First-principles data

Sb5 cluster adsorbed on clean TaC(100), energetically preferred 3D or upright adsorption geometry
functional: r2SCAN+rVV10
smallest Sb-Sb separation within the cluster: 2.98 Å
shortest adsorbate–C(surface) distance: 2.57 Å
Bader charge transfer from the cluster to the support (positive when the cluster loses electrons): -0.52 e
ms of the cluster (Hirshfeld, net): 0.0 μ_B
E_adh, frozen free-cluster reference (positive = bound): 6.85 eV

Sb5 cluster adsorbed on clean TiC(100), lowest-energy flat-lying configuration
functional: r2SCAN+rVV10
smallest Sb-Sb separation within the cluster: 2.95 Å
shortest adsorbate–C(surface) distance: 2.14 Å
Bader charge transfer from the cluster to the support (positive when the cluster loses electrons): 0.73 e
ms of the cluster (Hirshfeld, net): 0.0 μ_B
E_adh, frozen free-cluster reference (positive = bound): 10.38 eV

Sb_2 adsorbed on pristine β-Si3N4(0001), energetically preferred 3D or upright adsorption geometry
functional: r2SCAN+rVV10
remark: the surface is metastable, as it has a lower form
smallest Sb-Sb separation within the cluster: 2.50 Å
shortest adsorbate–N(surface) distance: 2.27 Å
Bader charge transfer from the cluster to the support (positive when the cluster loses electrons): 0.21 e
ms of the cluster (Hirshfeld, net): 0.0 μ_B
E_adh, frozen free-cluster reference (positive = bound): 1.46 eV